We ran HISS on cubic ScHfRhCo(1 1 0) (#216) (film thickness 4.5 Å) and found that its electronic DOS in a window of about ±0.2 eV centered on the Fermi energy is 0.506 states/eV per atom, its spin polarisation in the vicinity of the Fermi level is -20.02 % and its largest atomic spin magnetic moment is 1.757 Bohr magnetons.
We ran r²SCAN+SOC on tetragonal LaPtAuAl2(1 0 0) (#129) (film thickness 4.4 Å) and found that its electronic DOS in a window of about ±0.2 eV centered on the Fermi energy is 0.456 states/eV per atom.